formula  space group  system  method  remark  result
Hf2Si2O5N2 with an amorphous structure  -  reaction Hf-O + H2 → Hf-H + H-O of one molecule with one Hf-O bond, at one 1.96 Å bond picked for a low transition state, with the attacked Hf bonded to 4 O and 2 N, and the leaving O to 1 Si and 1 Hf at an angle of 131° to the bond, in the product  r²SCAN+rVV10  a learned potential made the glass; other bonds change too; the attacked bond doesn't fully break  separation between the Hf under attack and the departing O 2.16 Å; Hf(attacked)–H(attacking, from the molecule) distance 2.10 Å; internuclear distance r between the attacking and transferred H atoms of the molecule 3.35 Å; interatomic distance between the departing O and the migrating H 1.00 Å
methyl-terminated OSG (SiCOH) with Me/Si ≈ 0.33 (Si30C10O55H30 cell)  -  reaction Si-O + HBr → Si-Br + H-O of one molecule with one Si-O bond, one site chosen for a low-lying TS, d(Si–O) = 1.62 Å, ∠Si–O–Si = 122°, 4 O on the attacked Si, 2 Si on the leaving O  rev-vdW-DF2 on r²SCAN+rVV10 geometries  the same calculation in r2SCAN+rVV10 missed its lab check on reaction energies; the glass is a bond-switching model; the attacked bond doesn't fully break  ΔE_rxn (vs. free molecule + empty glass, negative = favourable) 0.37 eV
atomic H adsorbed on Si-terminated tetragonal WSi2(112) precovered with 7.2 H per nm²  -  slab cell with a surface area of 1.24 nm²  RPBE//rev-vdW-DF2  the same calculation in rev-vdW-DF2 missed its lab check on clean surfaces; the layer rearranges into a higher form than its reference, and a lower one may exist  reaction energy of formation from gaseous H2 -0.24 eV; ΔE_ads relative to the clean surface (positive = weaker adsorption) 0.28 eV
Mo3Si  Pm-3n  free-standing 0.96 nm diameter [100] nanowire, 24 atoms per repeat, as Mo18Si6, 300 K, current along the wire  r²SCAN  not checked against measurements; magnetic here, unlike the bulk, perhaps spuriously  ballistic-limit conductance (chemical potential shift Δμ = -0.2 eV) 6.09 G₀; ballistic-limit conductance (chemical potential shift Δμ = -0.1 eV) 6.90 G₀; ballistic-limit conductance (chemical potential shift Δμ = +0.1 eV) 6.69 G₀; ballistic-limit conductance (chemical potential shift Δμ = +0.2 eV) 7.94 G₀
N vacancy near the interface of SiO2 on Si3N4 (model 2)  -  3-coordinated site (all Si) in amorphous Si3N4, 4.9 Å away from interface 2  r²SCAN  one site in one model; a metastable level in HSE06; the glass itself may hold the carrier; the carrier is trapped on other atoms nearby; its rebonding leaves an atom further out short of a bond; the same calculation in HSE06 missed its lab check  thermodynamic charge-state transition energy (+2/+1) measured from the valence band top of amorphous Si3N4 0.44 eV
the reaction Ir(acac)(CO)* → Ir(acac)* + CO* on Ir(100)  -  acac: acetylacetonate  RPBE//rev-vdW-DF2  -  E_a from the adsorbed reactant 0.37 eV
boron nitride (BN)  #216  B self-interstitial (B_i), total magnetic moment 0 μB for q = +1 and 1 μB for q = 0, metastable configuration at q = +1  DD-r²SCAN  one vibration describes it poorly; such values missed their lab check  S_HR in charge state +1, from the geometry of charge state 0 11; effective vibrational energy ħΩ of the charge +1 state along the +1/0 configuration coordinate 97 meV; S_HR in charge state 0, from the geometry of charge state +1 24; effective vibrational energy ħΩ of the charge 0 state along the +1/0 configuration coordinate 104 meV
antipolar orthorhombic (Pbca) ZrO2 with Ga on 6.25% of the cation sites and compensating vacancies on 1.56% of the O sites  -  clamped to the polar phase's (001) plane at +1% biaxial strain, in its own lowest orientation, one quasi-random Zr30Ga2O63 cell  r²SCAN+rVV10  not checked against measurements  total energy difference with respect to the Pca2_1 ferroelectric film 3.5 meV per formula unit
atomic O adsorbed on Ru(0001) precovered with 1.3 cod per nm²  -  1.59 nm² cell, cod: 1,5-cyclooctadiene  optB88-vdW//rev-vdW-DF2  the same calculation in rev-vdW-DF2 missed its lab check on clean surfaces  formation energy referenced to gas-phase H2O and H2 -0.72 eV
adatom of H on free-standing monolayer ZrNCl (β)  -  -  r²SCAN+rVV10  depends on the cell's size; a carrier spreads over the cell; the same atoms are lower as another defect; not checked against measurements  binding energy of the free neutral atom to the sheet (positive if bound) 0.09 eV
amorphous 1:1:4 indium-gallium-zinc oxide  -  Zn atom (neighbours O at 1.91, 2.03 and 2.04 Å; H at 1.73 Å; nearest metal In at 3.13 Å; 1.58 Å from the defect) at an O vacancy holding one H (charge 0; as H on metal; the missing O was bonded to 1 In and 2 Zn; nearest metals Zn at 1.6 Å, In at 2.1 Å, In at 2.5 Å, Ga at 3.0 Å and Zn at 3.0 Å)  LAK on r²SCAN geometries  a learned potential made the glass; this form is never the stable one in HSE06  s-orbital spin population in the atom's PAW sphere -0.003 electrons; p-electron spin moment of the atom within its PAW sphere 0.002 electrons; local d spin magnetization in the PAW sphere 0.008 electrons
H-saturated Ge(100)-2×1 (two H per dimer, one on each Ge)  -  band of the antisymmetric deformation of CH3 bonded to N (mixed with the antisymmetric deformation of CH3 bonded to C; 2 modes per cell) at the reacting site after the step Ge-H* + Hf(NEtMe)4 → Ge-NEtMe* + HfH(NEtMe)3, 1.3 nm² per periodic cell  r²SCAN+rVV10  not checked against measurements; the product may have lower forms  infrared band strength per cell for out-of-plane polarisation 2.5 km/mol
O vacancy near the interface of SiO2 on the polar faces of GaN  -  1.8 Å into the amorphous SiO2 from interface 2, the N face, (000-1), of GaN against SiO2, total charge +1, reaction: H in the O vacancy → the vacancy + H on a nearby anion  r²SCAN + harmonic transition-state theory  one path at one site in one model; only H's modes are counted; no tunnelling; not checked against measurements  forward-rate isotope ratio, H over D, at T = 125 °C 2.3; forward-rate isotope ratio, H over D, at T = 400 °C 1.8; reverse-rate isotope ratio, H over D, at T = 125 °C 4.5; reverse-rate isotope ratio, H over D, at T = 400 °C 2.6
oxidation of the Si–Sn bond in the SiGeSn cluster model SiH2(OH)-SnH3 by HO2⁻ in water  -  3 extra explicit H2O, [etchant] = 1 M, multistep oxidation pathway  ωB97M-V/SMD//B3LYP-D4  this method missed its lab check  contribution of the gas-phase electronic energy to Δ‡G at T = 25 °C 10.9 kJ mol⁻¹; continuum solvation term of the activation Gibbs energy ΔG‡ at 25 °C 12.3 kJ mol⁻¹; ZPE part of the Gibbs barrier (25 °C) 1.9 kJ mol⁻¹; thermal enthalpy contribution to the Gibbs free energy of activation at 25 °C -4.0 kJ mol⁻¹; ΔG‡ − ΔH‡ at 25 °C (entropic term, −TΔS‡) 10.6 kJ mol⁻¹
InN (P63mc) at a doping level of 2.0×10²¹ cm⁻³ (6.25% substitution of In by C)  -  neutral dopant superlattice, lattice fixed at the undoped r2SCAN value, C_s site, without SOC  r²SCAN  not checked against measurements; the host is distorted throughout the cell; one dopant per cell can't show mixed charge states  number of free electrons donated by each dopant atom 1
(101)-oriented alpha-cristobalite SiO2 with a silanol number of 4.9 OH/nm2 (all single silanols)  -  reaction O-Al(NMe2)2* + H2O → O-Al(NMe2)(OH)* + HNMe2 (co-reactant's ligand exchange; following O-H* + Al(NMe2)3 → O-Al(NMe2)2* + HNMe2; the grafted Al is bonded to one O and one OH of the surface), A_cell = 1.63 nm²  rev-vdW-DF2//r²SCAN+rVV10  not checked against measurements  final-state energy with the by-product desorbed, referenced to the isolated reactants (best site found) -0.55 eV; reaction energy from isolated reactants to adsorbed products (before desorption) -1.67 eV
precursor complex for gas-phase protolysis, ZnCl2 + (CH3)3CNH2 → Zn((CH3)3CNH)Cl + HCl  -  spin multiplicity 1  ωB97X-D3(BJ)  -  Zn–Cl distance (bond broken in the reaction) 2.16 Å; Zn-Cl Mayer bond order (bond broken by the reaction) 0.98; H–N distance (bond broken in the reaction) 1.02 Å; H-N Mayer bond order (bond broken by the reaction) 0.95; zinc–nitrogen distance for the bond that the reaction forms 2.09 Å; Mayer bond order for the zinc–nitrogen bond established in the course of the reaction 0.45
initially bare 4H-SiC(11-20) slab + 3.7 F nm⁻²  -  reaction 1/2 F2(g) → F(surface), 1.07 nm² slab cell  rev-vdW-DF2//r²SCAN+rVV10  r2SCAN+rVV10 missed its lab check on metals  average ΔE of reaction over the coverage range from zero to the present coverage -4.39 eV; mean reaction energy between 1.9 nm⁻² and this coverage -4.38 eV
RuTi  #221  F_i diffusion  r²SCAN+rVV10 on rescaled r²SCAN geometries  not checked against measurements  migration energy for three-dimensional diffusion excluding zero-point energy 0.67 eV; 3D diffusion barrier with r2SCAN zero-point correction 0.66 eV
RuCl4* → RuCl3* + Cl* over Al-terminated RuAl(100) in the presence of 4.7 C2H5 per nm²  -  slab cell with a surface area of 1.07 nm²  harmonic transition-state theory on optB88-vdW//rev-vdW-DF2  the same calculation in rev-vdW-DF2 missed its lab check on clean surfaces' barriers; the layer rearranges into a higher form than its reference, and a lower one may exist; the barrier may be too high, as the path starts above the reactants' lowest state; may be too fast, as any rise to the separated fragments isn't counted  log10 of the rate constant of the forward reaction in s⁻¹ at 200 °C 8.5; log10 of the rate constant of the forward reaction in s⁻¹ at 300 °C 9.4; log10 of the rate constant of the forward reaction in s⁻¹ at 400 °C 10.0
amorphous 5:1:6 indium-gallium-zinc oxide  -  O atom (bonded to 4 Zn; 2.72 Å from the defect) at interstitial H (charge -1; as a hydroxyl; nearest metals Zn at 2.4 Å, In at 2.4 Å, Zn at 2.4 Å, In at 2.5 Å and Zn at 2.9 Å)  r²SCAN  such values missed their lab check; a learned potential made the glass; the structure isn't a minimum in HSE06; it may ionize in a larger cell; metals trap two of the electrons, and in HSE06 such forms are almost never as stable as charge +1  oxygen-17 quadrupolar coupling C_Q 2.24 MHz; electric field gradient asymmetry parameter 0.24
V_Si near the SiO2/Si0.5Ge0.5(001) interface (Si0.5Ge0.5 pseudomorphic to Si)  -  0.9 Å into the Si0.5Ge0.5 from interface 1, at a site bonded to 1 Ge + 2 O + 1 Si  TASK  one site in one model; the defect moves or rebonds away from this site; not converged with the cell's size; the same calculation in HSE06 missed its lab check  (0/-1) charge transition level above the VBM of Si0.5Ge0.5 0.44 eV
purple gold (AuAl2)  #225  free-standing [100] nanowire (d = 1.17 nm), 36-atom Al24Au12 repeat unit  PBEsol + non-self-consistent spin-orbit coupling on rescaled r²SCAN geometries  partly reconstructed from the ideal cut  density of states at the Fermi level 0.638 states/(eV atom)
wurtzite gallium(III) nitride  #186  Mo substitutional on Ga (Mo_Ga), charge +1, spin 1, about C3v symmetry, nucleus: Ga with 4 N at 1.94 to 1.98 Å, 3.27 Å from the atom with the most spin, mean of 3 alike  r²SCAN on HSE06 geometries  the isotropic part lacks core polarization; in a test radical the isotropic part was over 25% off the all-electron value  isotropic hyperfine parameter a(⁶⁹Ga) 38.9 MHz; axial hyperfine coupling constant b of ⁶⁹Ga (with A∥ = a + 2b) 2.24 MHz
elementary step (CH3)2NNH2* → CH3N(CH2)NH2* + H* on Mo(110) precovered with 2.3 cyclopentadienyl groups per nm²  -  slab cell with a surface area of 1.75 nm²  rev-vdW-DF2  -  stretched C-H bond length in the TS geometry (bond breaking) 1.40 Å; magnitude of the imaginary frequency at the transition state in the rigid-slab approximation 1060 cm⁻¹; net Bader charge of the adsorbate at the transition state -0.31 e; change in forward activation energy on including zero-point energy -0.15 eV
amorphous 2:1:3 indium-gallium-zinc oxide  -  O atom (bonded to 4 Zn; 2.92 Å from the defect) at an O vacancy (charge +2; the missing O was bonded to 1 In, 1 Ga and 2 Zn; nearest metals Zn at 2.1 Å, Zn at 2.3 Å, In at 2.4 Å, Ga at 2.4 Å and Zn at 3.3 Å)  r²SCAN  not checked against measurements; a learned potential made the glass; without the cell's charged background, about 0.2 eV higher per unit of positive charge; with the core hole its sign may differ  initial-state chemical shift of the O 1s binding energy from its mean in the defect-free film 0.13 eV; O 1s binding energy shift in the initial-state approximation, relative to the same atom without the defect 0.34 eV
amorphous 1:3:6 indium-gallium-zinc oxide  -  O atom (bonded to 1 In, 1 Ga and 1 Zn; 3.09 Å from the defect) at interstitial H (charge -1; as a hydroxyl; nearest metals Ga at 2.5 Å, Zn at 2.7 Å, Ga at 2.8 Å, Zn at 2.9 Å and In at 2.9 Å)  LAK on r²SCAN geometries  such values missed their lab check; a learned potential made the glass; metals trap two of the electrons, and in HSE06 such forms are almost never as stable as charge +1; includes a lasting rearrangement of the glass  oxygen-17 quadrupolar coupling C_Q 3.46 MHz
indium(III) phosphide (InP)  #216  decohesion at a (110) layer of interstitial hydrogen atoms, H at 2.03 atoms per nm² = 1 per 2 primitive cells of the plane, no net charge, fracture between atomic planes spaced 2.09 Å, In+P-terminated on both sides  PBEsol on rescaled r²SCAN geometries  not checked against measurements; may be of another magnetic state  change in unrelaxed cleavage energy per H atom with respect to the pristine crystal -0.90 eV; rigid-block cohesive strength estimated at the separation of maximum traction in r2SCAN 12.7 GPa; peak traction change Δσ_max/σ_max,0 relative to the pure crystal (estimated at the r²SCAN peak opening) -10.9 %
the reaction HI* → H* + I* on Ru/Si-terminated CsCl-type RuSi(110) precovered with 5.1 I per nm²  -  0.97 nm² cell  rev-vdW-DF2  not checked against measurements; the layer rearranges into a higher form than its reference, and a lower one may exist  energy of reaction with all species adsorbed separately -0.30 eV
La2O3 with an amorphous structure  -  reaction La-O + HBr → La-Br + H-O of one molecule with one La-O bond, representative La–O bond of 2.41 Å, attacked La 6-coordinated by O, leaving O bonded to 4 La at 95°, 98° and 110° to the bond, product state  r²SCAN+rVV10  a learned potential made the glass; other bonds change too; the molecule falls apart with no barrier; the attacked bond doesn't fully break  separation between the La under attack and the departing O 2.67 Å; r(La_attacked–Br_molecule) 3.09 Å; distance between the Br of the molecule and the transferred H 2.25 Å; interatomic distance between the departing O and the migrating H 0.97 Å
hydroxylated wurtzite ZnO(0001) (5.6 bridging OH/nm²)  -  band of the Hf-Cl stretch of Cl bonded to Hf (one mode per cell) at the reacting site after the step O-H* + HfCl4 → O-HfCl3* + HCl, 1.1 nm² per periodic cell  r²SCAN+rVV10  such values missed their lab check in r2SCAN+rVV10; the slab has an unscreened polarization field; the product may have lower forms  harm. freq. 373 cm⁻¹; harmonic wavenumber after deuteration (H → D) 373 cm⁻¹
reaction Ni(iPr-amd)2(g) + 3 Al(N(CH3)2)3(g) → NiAl3(s) + HiPr-amd(g) + CH3CHCH2(g) + 9 CH3NCH2(g) + CH3CCH(g) + CH3CN(g) + 9/2 H2(g) + NH3(g)  -  HiPr-amd: N,N'-diisopropylacetamidine, iPr-amd: N,N'-diisopropylacetamidinate  rev-vdW-DF2  this method missed its lab check, putting depositions too far uphill  ΔE_rxn (electronic) 14.15 eV; Gibbs free energy of reaction at 200 °C and 1 bar partial pressure of each gas 1.32 eV; Gibbs free energy of reaction at 300 °C and 1 bar partial pressure of each gas -0.95 eV; Gibbs free energy of reaction at 400 °C and 1 bar partial pressure of each gas -3.22 eV